{"compound": "rock salt NiO", "method": "r2SCAN+rVV10 with the gap of HSE06, with independent particles", "film extinction coefficient at 193 nm": 2.22, "n_film(193 nm)": 2.03}
{"compound": "YAgGa", "space_group": "C2/m", "method": "r2SCAN, with independent particles", "film extinction coefficient at 193 nm": 1.99, "n_film(193 nm)": 1.23}
{"compound": "hexagonal graphite (C)", "method": "r2SCAN+rVV10, with independent particles", "film extinction coefficient at 193 nm": 0.83, "n_film(193 nm)": 1.05}
{"compound": "cubic Tc6Ru2H", "space_group": "Fm-3m", "method": "r2SCAN, with independent particles", "film extinction coefficient at 193 nm": 2.75, "n_film(193 nm)": 0.86}
{"compound": "cubic Cu2CoO4", "space_group": "Fd-3m", "method": "r2SCAN+U, with independent particles", "film extinction coefficient at 193 nm": 0.61, "n_film(193 nm)": 1.55}
{"compound": "Zr5Se8", "space_group": "Cm", "method": "r2SCAN+rVV10, with independent particles", "film extinction coefficient at 193 nm": 1.97, "n_film(193 nm)": 1.88}
{"compound": "tetragonal Lu2Ru", "space_group": "I4/mcm", "method": "r2SCAN, with independent particles", "film extinction coefficient at 193 nm": 1.61, "n_film(193 nm)": 1.36, "thickness needed to block 193 nm light to OD 3 [nm]": 68}
{"compound": "wurtzite MgTe", "method": "r2SCAN+rVV10 with the gap of HSE06, with independent particles", "film extinction coefficient at 193 nm": 2.15, "n_film(193 nm)": 2.05}
{"compound": "orthorhombic NiRh6Ga5", "space_group": "Immm", "method": "r2SCAN, with independent particles", "film extinction coefficient at 193 nm": 1.73, "n_film(193 nm)": 2.47, "thickness needed to block 193 nm light to OD 3 [nm]": 60}
{"compound": "tetragonal Fe4Al", "space_group": "I4/m", "method": "r2SCAN, with independent particles", "film extinction coefficient at 193 nm": 1.37, "n_film(193 nm)": 1.74, "thickness needed to block 193 nm light to OD 3 [nm]": 78}
{"compound": "Tb3As2S", "space_group": "C2/m", "method": "r2SCAN+rVV10, with independent particles", "film extinction coefficient at 193 nm": 1.98, "n_film(193 nm)": 2.09}
{"compound": "Ca3Ga2Si2", "space_group": "Immm", "method": "r2SCAN, with independent particles", "film extinction coefficient at 193 nm": 2.02, "n_film(193 nm)": 1.22, "thickness needed to block 193 nm light to OD 3 [nm]": 55}
{"compound": "chalcopyrite CdSnSb2", "method": "r2SCAN+rVV10, with independent particles", "film extinction coefficient at 193 nm": 2.07, "n_film(193 nm)": 0.84}
{"compound": "orthorhombic DyMnO3", "space_group": "Pnma", "method": "r2SCAN+U with the gap of HSE06, with independent particles", "film extinction coefficient at 193 nm": 0.58, "n_film(193 nm)": 2.48}
{"compound": "rhombohedral Sb3Te2", "space_group": "R-3m", "method": "r2SCAN+rVV10, with independent particles", "film extinction coefficient at 193 nm": 1.57, "n_film(193 nm)": 1.30}
{"compound": "tetragonal Sc2FeCo5B2", "space_group": "P4/mbm", "method": "r2SCAN, with independent particles", "film extinction coefficient at 193 nm": 2.08, "n_film(193 nm)": 1.43}